Compound & Space group & Method & Result & expt. \\
\hline
Nb$_3$ReZr$_2$ & R-3m & DFT (r2SCAN) & calculated density 9.22 g/cm^3; E$_{compound}$ − E$_{competing}$ phases 1 meV per atom; cohesive energy per atom 6.53 eV per atom; density of states at the Fermi level 1.04 per eV per atom & - \\
AsLi$_3$ & P6$_3$/mmc & DFT (PBEsol) & calculated density 2.54 g/cm^3; E$_{compound}$ − E$_{competing}$ phases -91 meV per atom & density 2.42 g/cm³ (hexagonal, calculated from crystal structure) \\
Y2GaSe & Cmcm & DFT (r2SCAN) & calculated density 5.68 g/cm^3; E$_{compound}$ − E$_{competing}$ phases -7 meV per atom; cohesive energy per atom 4.84 eV per atom; density of states at the Fermi level 0.39 per eV per atom & - \\
Mn7AuN2 & P4/mmm & DFT (r2SCAN) & calculated density 7.91 g/cm^3; E$_{compound}$ − E$_{competing}$ phases -8 meV per atom; cohesive energy per atom 3.97 eV per atom; density of states at the Fermi level 0.28 per eV per atom & - \\